First-principles data

formula, symmetry, case, method, remark, result
monoclinic Sn5Ge4Si3, "Cm, #8", "thallium at the tin position (Tl_Sn) (next to 1 Ge and 3 Sn), 1 out of 15", r²SCAN, -, "near-Fermi-level density of states (DOS, window half-width ≈ 0.4 eV) 0.143 states/eV per atom"
tetragonal NbIr2Rh, "P4/mmm, #123", "tantalum at the niobium position (Ta_Nb), 12.5% Ta doping", GGA-PBEsol, -, "near-Fermi-level density of states (DOS, window half-width ≈ 0.4 eV) 0.463 states/eV per atom"
tetragonal CaLa2Zn, "P4/mmm, #123", "neutral lanthanum interstitial (La_i), 32-atom supercell", HSE, -, "near-Fermi-level density of states (DOS, window half-width ≈ 0.4 eV) 0.856 states/eV per atom"
triclinic Hf4SSe4Te3, "P1, #1", "neutral hafnium monovacancy (V_Hf) (next to 2 S and 4 Se), 24-atom supercell", MGGAC, "doubtful: the cell, or its vacuum, may be too small for this result", "near-Fermi-level density of states (DOS, window half-width ≈ 0.4 eV) 0.326 states/eV per atom"
trigonal BaIrRhO6, "P312, #149", "neutral oxygen interstitial (O_i), 27-atom supercell", TM, -, "near-Fermi-level density of states (DOS, window half-width ≈ 0.4 eV) 0.601 states/eV per atom"
monoclinic MgLaCu2Ga2, "C2/m, #12", "neutral lanthanum on the copper site (La_Cu), 24-atom supercell", GGA-PBEsol, doubtful: it relaxed to a cell whose proportions differ from the given one's by over 8%, "near-Fermi-level density of states (DOS, window half-width ≈ 0.4 eV) 0.490 states/eV per atom"
ScRhAs, P31m, "P substituting for As (next to 6 Rh and 3 Sc), 1 in 9", r²SCAN, -, "near-Fermi-level density of states (DOS, window half-width ≈ 0.4 eV) 0.636 states/eV per atom"
trigonal Cu2Al3, "P-3m1, #164", "tin at the aluminum position (Sn_Al) (6-fold site), 1 out of 18", vdW-DF-cx, -, "near-Fermi-level density of states (DOS, window half-width ≈ 0.4 eV) 0.281 states/eV per atom"
triclinic Ca2Pt2Ga, "P-1, #2", "aluminum at the gallium position (Al_Ga), 1 out of 6", r2SCAN+SOC, -, "near-Fermi-level density of states (DOS, window half-width ≈ 0.4 eV) 0.333 states/eV per atom"
C15 NbCr2, "Fd-3m, #227", "ruthenium at the chromium position (Ru_Cr), 1 out of 16", GGA-PBEsol, -, "near-Fermi-level density of states (DOS, window half-width ≈ 0.4 eV) 1.185 states/eV per atom"
Ta2S3, P6322, "Hf substituting for Ta (site 1 of 3), 1 in 24", r²SCAN, -, "near-Fermi-level density of states (DOS, window half-width ≈ 0.4 eV) 0.443 states/eV per atom"
Mg14InSn, P4/mmm, "Ga substituting for Mg (site 2 of 5), 1 in 28", r²SCAN, -, "near-Fermi-level density of states (DOS, window half-width ≈ 0.4 eV) 0.379 states/eV per atom"
MgHfPd2, Fm-3m, "Ti substituting for Hf, 1 in 8", GGA-PBEsol, -, "near-Fermi-level density of states (DOS, window half-width ≈ 0.4 eV) 0.626 states/eV per atom"
MAX-phase Ti2GaN, -, -, LDA, -, "near-Fermi-level density of states (DOS, window half-width ≈ 0.4 eV) 0.435 states/eV per atom"
tetragonal MoRh3Al2, "P4/mmm, #123", "nickel at the rhodium position (Ni_Rh) (13-fold site), 1 out of 12", HSE, -, "near-Fermi-level density of states (DOS, window half-width ≈ 0.4 eV) 0.284 states/eV per atom"
hexagonal ScCu5, "P6/mmm, #191", -, r2SCAN+rVV10, -, "near-Fermi-level density of states (DOS, window half-width ≈ 0.4 eV) 0.533 states/eV per atom"
monoclinic Mo5Si3, "C2/c, #15", "carbon at the silicon position (C_Si) (next to 8 Mo and 2 Si), 1 out of 12", HSE, -, "near-Fermi-level density of states (DOS, window half-width ≈ 0.4 eV) 0.503 states/eV per atom"
tetragonal TaIrCo6, "P4/mmm, #123", "neutral iridium on the tantalum site (Ir_Ta), 32-atom supercell", r²SCAN, -, "near-Fermi-level density of states (DOS, window half-width ≈ 0.4 eV) 0.918 states/eV per atom; spin polarisation of the electronic states near the Fermi level -47.58 %; total spin moment ms of the cell 41.62 μB; maximum atom-resolved spin moment 1.946 μB"
CoPdSi, P4/nmm, "Ga substituting for Si, 1 in 8", LDA, -, "near-Fermi-level density of states (DOS, window half-width ≈ 0.4 eV) 0.897 states/eV per atom; maximum atom-resolved spin moment 0.687 μB"
monoclinic ZrAuGe2, "C2/m, #12", -, HSEsol, -, "near-Fermi-level density of states (DOS, window half-width ≈ 0.4 eV) 0.368 states/eV per atom"
B2 TiCo, Pm-3m, "Lu substituting for Ti, 1 in 16", N12, -, "near-Fermi-level density of states (DOS, window half-width ≈ 0.4 eV) 1.208 states/eV per atom; spin polarisation of the electronic states near the Fermi level 7.94 %; total spin moment ms of the cell 10.86 μB; maximum atom-resolved spin moment 0.849 μB"
Sr6Ru3O14, P3, "Os substituting for Ru (site 2 of 3), 1 in 6", v2-sregTM, not the ground state, "near-Fermi-level density of states (DOS, window half-width ≈ 0.4 eV) 0.227 states/eV per atom; spin polarisation of the electronic states near the Fermi level -70.02 %; total spin moment ms of the cell 12 μB; maximum atom-resolved spin moment 1.899 μB"
Ba9Ge4O, C2/m, "neutral Ge interstitial, 28-atom cell", GGA-PBEsol, doubtful: it relaxed to a cell whose proportions differ from the given one's by over 8%, "near-Fermi-level density of states (DOS, window half-width ≈ 0.4 eV) 0.532 states/eV per atom"
La5P4Sb, C2/m, -, BLYP, -, "near-Fermi-level density of states (DOS, window half-width ≈ 0.4 eV) 0.188 states/eV per atom"
tetragonal LiMg3W2Pd18, "I4mm, #107", -, TASK, -, "near-Fermi-level density of states (DOS, window half-width ≈ 0.4 eV) 0.638 states/eV per atom"
tetragonal La2Ni2Ga, "P4/mbm, #127", -, GGA-PBEsol, -, "near-Fermi-level density of states (DOS, window half-width ≈ 0.4 eV) 0.703 states/eV per atom"
TiNbCo2Cu, Pmc21, -, vdW-DF2, -, "near-Fermi-level density of states (DOS, window half-width ≈ 0.4 eV) 0.867 states/eV per atom"
D019 Fe3Ge, "P63/mmc, #194", "nickel at the iron position (Ni_Fe), 8.33% Ni doping", WC, -, "near-Fermi-level density of states (DOS, window half-width ≈ 0.4 eV) 0.775 states/eV per atom; spin polarisation of the electronic states near the Fermi level -28.62 %; total spin moment ms of the cell 25.07 μB; maximum atom-resolved spin moment 2.357 μB"
monoclinic BaSr2Mg, "C2/m, #12", "cadmium at the magnesium position (Cd_Mg), 1 out of 8", HSEsol, -, "near-Fermi-level density of states (DOS, window half-width ≈ 0.4 eV) 0.915 states/eV per atom"
orthorhombic CdWSe4, "Pnc2, #30", -, LDA, -, "near-Fermi-level density of states (DOS, window half-width ≈ 0.4 eV) 0.431 states/eV per atom"
monoclinic Pb6S5, "C2/m, #12", "indium at the lead position (In_Pb) (site 2 of 2), 1 out of 18", GGA-PBEsol, -, "near-Fermi-level density of states (DOS, window half-width ≈ 0.4 eV) 0.235 states/eV per atom"
tetragonal CaRu4Sn6, "I-42m, #121", -, HISS, -, "near-Fermi-level density of states (DOS, window half-width ≈ 0.4 eV) 0.362 states/eV per atom"